Simulation summary

At the LAK on r2SCAN geometries level, an In atom (bonded to 5 O; 3.28 Å from the defect) at an O vacancy with one H 2.7 Å away (charge -1; as H on metal; the missing O was bonded to 2 In and 1 Zn; the metals nearest to the vacant site are Zn at 1.7 Å, In at 1.7 Å, In at 2.3 Å, Zn at 3.2 Å and In at 3.3 Å) in low-density amorphous InGaZnO₄ (5.53 g/cm³) (remark: such values missed their lab check, which had only other elements; a learned potential made the glass; metals trap two of the electrons, and in HSE06 such forms are almost never as stable as charge +1) shows a QCC C_Q for In-115 of -398 MHz.

At the r2SCAN molecular dynamics level, one impact of a neutral 5 eV H atom on unsupported monolayer h-BN (normal incidence, aim point 0.1 Å from the highest-lying B, line–atom distances 0.10 Å (B, at top) and 1.38 Å (N, at top), 0 K, depth = distance below the highest host atom, negative when above) (remark: one trajectory, not a mean) shows a ΔE_pot at 12.7 fs of 0.24 eV, a ΔE_pot at 14.9 fs of 0.27 eV and a ΔE_pot at 55.1 fs of 0.31 eV.

At the PBEsol level, the band of the symmetric Hf-O stretch of OH bonded to two Hf (mixed with the Hf-O stretch of OH bonded to Hf; one mode per cell) at the reacting site before the step O-H* + HfCl4 → O-HfCl3* + HCl on amorphous HfO₂ surface model (OH coverage = 6.7 nm⁻²) (supercell cross-section 1.2 nm²) (remark: not checked against measurements; one small patch, and a learned potential made the glass; less sure, as it couples to atoms that were held) shows an IR band intensity per simulation cell (electric field along the surface normal) of 15 km/mol.

At the r2SCAN molecular dynamics level, the recoil ejection of F from the surface of fluorinated (0001) surface of α-Al₂O₃, with 5.1 terminal and 5.1 bridging F per nm² (PKA: F with 3 F–Al bonds to the surface, depth from topmost atom: 2.33 Å, E_PKA = 14.99 eV, direction: outward normal, cell: 1.37 nm², temperature: 0 K, one trajectory) shows a magnetization integrated over the atomic spheres of the F at 4.41 fs of 0.00 Bohr magnetons, a magnetization integrated over the atomic spheres of the F at 9.07 fs of 0.00 Bohr magnetons, a magnetization integrated over the atomic spheres of the F at 13.39 fs of 0.00 Bohr magnetons, a magnetization integrated over the atomic spheres of the F at 19.45 fs of 0.00 Bohr magnetons, a magnetization integrated over the atomic spheres of the F at 26.44 fs of 0.00 Bohr magnetons and a magnetization integrated over the atomic spheres of the F at 35.99 fs of 0.36 Bohr magnetons.

At the HSE06 level, Zn on Sn's site next to Zn on Sn's site in rutile SnO2 in P42/mnm (charge -3, spin 1/2, about Cs symmetry, nucleus: Sn with 6 O at 2.01 to 2.10 Å, 3.69 Å from the atom with the most spin) shows a N↑ − N↓ in the atom's Voronoi cell of 0.000 electrons.

At the LAK on r2SCAN geometries level, an O atom (bonded to 2 In and 1 Zn; 2.61 Å from the defect) at an O vacancy holding two H (charge 0; as two H on metals; the missing O was bonded to 2 In and 1 Ga; nearest metals In at 1.8 Å, Ga at 2.0 Å, In at 2.9 Å, Zn at 3.1 Å and In at 3.3 Å) in amorphous In-Ga-Zn oxide (In:Ga:Zn = 3:1:1) (remark: such values missed their lab check; a learned potential made the glass; includes a lasting rearrangement of the glass) shows a ¹⁷O NMR quadrupolar coupling parameter C_Q of 3.12 MHz.

According to DD-r2SCAN, a substitutional boron impurity at the carbon site next to hydrogen at an interstitial site in 4H-silicon carbide (C(k) site, total magnetization 1 μ_B (q = -1) and 0 μ_B (q = -2)) (remark: one charge is never the lowest (negative U); the pair isn't bound at some charges; such values missed their lab check) has an energy released on relaxing charge state -1 from the equilibrium geometry of charge state -2 to its own of 0.96 eV.

According to r2SCAN molecular dynamics, the recoil ejection of Cl from the surface of α-quartz SiO₂(0001) (9.7 geminal Si–OH per nm²) modified with HCl at 4.2 nm⁻² (kick along the outward normal to the Cl atom, which has no covalent bonds to the surface and lies 1.03 Å below the highest atom, 1.44 nm² cell at 0 K, one trajectory after a recoil of 2.07 eV) (remark: may be off, as the trajectory didn't conserve energy well) has an angle of departure from the surface normal as the recoiling HCl comes clear of 44 deg, a parallel kinetic energy E∥ of HCl on clearing the surface of 0.15 eV, a rovibrational kinetic energy of HCl as it clears the surface of 0.00 eV, a slab kinetic energy at the moment of HCl escape of 0.45 eV and a Δr_max of the slab atoms as the ejected HCl comes clear of 3.93 Å.

According to TASK, W on Hf's site near the interface of amorphous HfO2 on monolayer WSe2 (3.4 Å into the amorphous HfO2 from interface 1, at a site bonded to 6 O) (remark: one site in one model; one charge is only metastable; the glass itself may hold the carrier; the same calculation in HSE06 missed its lab check) has a trap energy above the valence band of 1L WSe₂, -1/-2 transition of 2.34 eV.

According to rev-vdW-DF2 with HSE06 band edges, a substitutional sodium impurity at the lead site in PbZrO₃ (lead zirconate) in Pbam (on the 4h site with 8 O neighbours at a mean 2.73 Å, elemental reservoirs) (remark: not checked against measurements) has a formation energy with the Fermi level at midgap of -1.11 eV and a ground-state defect charge for EF − EV = Eg/2 of -1 e.

According to HSE06 ΔSCF on r2SCAN+rVV10 geometries, an O atom (in CO; bonded to C) of reacted W(CO)6 (split into C5O5W (on Ge) and CO (on Ge)) on bare (100)-oriented germanium surface with asymmetric dimers in a primitive (2×2) pattern (at a coverage of 0.78/nm²) (remark: its lab check passed, but had no case like this; other products may be lower; less sure, as electrons probably drifted into a level that the hole pulls down) has an EB(O 1s) (adsorbate-free surface E_vac = 0, calibrated to one experimental line) of 538.37 eV.

According to PBEsol on rescaled r2SCAN geometries, a free-standing (101̄0) nanofilm (thickness 1.9 nm) of intermetallic Pd₂Al₃ in P3̄m1 (16-layer slab, Al-terminated on both sides) has a density of states at the Fermi level of 0.233 states/(eV atom).